| compound | case | method | remark | size of the largest atomic moment that opposes the main one (in its PAW sphere) [μB] | size of the largest atomic moment (in its PAW sphere) [μB] |
|---|---|---|---|---|---|
| one Se atom on free-standing graphene with a six-atom hole (one ring) | at its landing site | RPBE-D3(0) on r2SCAN+rVV10 geometries | - | 0.52 | 0.52 |
| one Kr atom on free-standing graphene with a six-atom hole (one ring) | physisorbed | r2SCAN+rVV10 | - | 0.58 | 0.58 |
| one He atom on free-standing graphene with a six-atom hole (one ring) | physisorbed | rev-vdW-DF2 on r2SCAN+rVV10 geometries | - | 0.51 | 0.51 |
| single chlorine atom on an unsupported h-BN monolayer missing one boron atom | at its landing site | RPBE-D3(0) on r2SCAN+rVV10 geometries | - | 0.53 | 0.53 |
| single Ne atom on pristine freestanding graphene | at the penetration transition state | RPBE-D3(0) on r2SCAN+rVV10 geometries | bonds of the sheet break open | 0.23 | 0.23 |